Compound	Space group	System	expt.	Functional	Remark	Highest phonon wavenumber at q = 0 (without LO–TO splitting) [cm-1]
Zr3S5Te	P3m1	at 3 GPa	-	rVV10	without LO-TO splitting	339
BaY2O4	Fd-3m	-	-	HSE	without LO-TO splitting	570
AuCuGeS4Zn	I-4, no. 82	-	-	PET-MAD-S 1.6 (machine-learned potential)	without LO-TO splitting	344
ScTiRe4 intermetallic	F-43m, no. 216	-	-	PET-OMat-S (machine-learned potential)	without LO-TO splitting	270
ordered Mg0.5Cd0.25Zn0.25Se	P-4m2, no. 115	-	-	r²SCAN	without LO-TO splitting	333
ordered W0.5Mo0.5GeSi	Amm2, no. 38	-	-	GGA-PBEsol	without LO-TO splitting	377
AlGePS	P3m1, no. 156	-	-	r²SCAN+D3(BJ)	without LO-TO splitting	453
ZnTlAlSeTe3	P1	-	-	HSE	without LO-TO splitting	336
rock-salt cadmium selenide	-	at 0.5 GPa	CdSe (wurtzite, P63mc) at ambient pressure: zone-centre TO phonon 21 meV (300 K, E1)	r²SCAN	without LO-TO splitting	95
ScZrBi intermetallic	I4/mmm, no. 139	-	-	PET-OMAD-S (machine-learned potential)	without LO-TO splitting	209
Mg4MnSe2Te3	Imm2, no. 44	-	-	GGA-PBEsol	not the ground state; without LO-TO splitting	297
ordered Si0.5Ge0.125Sn0.375	Cm, no. 8	-3% uniaxial strain along [100], other dimensions held	-	SevenNet-l3i5 (machine-learned potential)	without LO-TO splitting	435